Task: estimate the DFT (r2SCAN) result for CaPdSb (Pnma, orthorhombic).
Answer: mean interband ε″ (800–2500 nm) 14

Q: What does DFT (r2SCAN) give for Ca3Cu2Zn (P4/mmm, tetragonal)?
A: The mean interband ε″ (800–2500 nm) is 7.3.